Task: estimate the DFT-r2SCAN result for Sr2MgSnO5 (Cmc21).
Answer: C44 67.2 GPa, C55 37.4 GPa and C66 67.6 GPa

Task: estimate the DFT-r2SCAN result for Lu2CoGe2 (C2/m).
Answer: C46 9.0 GPa

Task: estimate the DFT-r2SCAN result for V6ZnAl (Amm2).
Answer: C44 86.2 GPa, C55 49.6 GPa and C66 73.4 GPa

Task: estimate the DFT-r2SCAN result for tetrabasic lead sulphate (P21/c).
Answer: C46 2.7 GPa

Task: estimate the DFT-r2SCAN result for Y2PdSn3 (Cm).
Answer: C46 -17.3 GPa

Q: What does DFT-r2SCAN give for Ba3Ag4Ge2 (C2/m)?
A: The C11 is 64.8 GPa, the C12 is 29.6 GPa, the C13 is 26.6 GPa, the C22 is 80.8 GPa, the C23 is 30.7 GPa and the C33 is 68.3 GPa.

Q: What does r2SCAN+rVV10 give for MgGaAlSe4 (I-4)?
A: The C16 is 1.6 GPa.

Q: What does DFT-r2SCAN give for Th2N2Te (I4/mmm)?
A: The C11 is 199 GPa, the C12 is 54.5 GPa, the C13 is 41.4 GPa, the C33 is 115 GPa, the C44 is 18.8 GPa and the C66 is 85.8 GPa.

Task: estimate the DFT-r2SCAN result for MgMoRu2 (Fm-3m).
Answer: C11 388 GPa, C12 150 GPa and C44 104 GPa

Q: What does DFT-r2SCAN give for BaSrZr2O6 (Cmmm)?
A: The C44 is 90.9 GPa, the C55 is 88.0 GPa and the C66 is 86.1 GPa.

Q: What does DFT-r2SCAN give for Sc3Ru2Si4 (C2/m)?
A: The C44 is 69.5 GPa, the C55 is 77.8 GPa, the C66 is 96.2 GPa, the C15 is -3.6 GPa, the C25 is -13.1 GPa and the C35 is -40.1 GPa.

Q: What does r2SCAN+rVV10 give for CsEuPSe4 (P21/m)?
A: The C11 is 28.5 GPa, the C12 is 9.5 GPa, the C13 is 9.8 GPa, the C22 is 50.9 GPa, the C23 is 10.5 GPa and the C33 is 35.8 GPa.

Task: estimate the DFT-r2SCAN result for calcium oxalate (C2/m).
Answer: C11 116 GPa, C12 25.0 GPa, C13 38.2 GPa, C22 98.0 GPa, C23 15.3 GPa and C33 91.6 GPa

Task: estimate the DFT-r2SCAN result for FeIrPd (P4/nmm).
Answer: C11 393 GPa, C12 101 GPa, C13 180 GPa, C33 280 GPa, C44 117 GPa and C66 72.7 GPa

Task: estimate the r2SCAN+rVV10 result for SrLaTe2 (P-3m1).
Answer: C11 77.1 GPa, C12 25.7 GPa, C13 37.3 GPa, C33 67.5 GPa, C44 40.0 GPa and C14 18.9 GPa

Q: What does DFT-r2SCAN give for Ti2Pd3Cu4 (C2/m)?
A: The C44 is 74.1 GPa, the C55 is 61.3 GPa, the C66 is 95.9 GPa, the C15 is 26.5 GPa, the C25 is 1.2 GPa and the C35 is -19.0 GPa.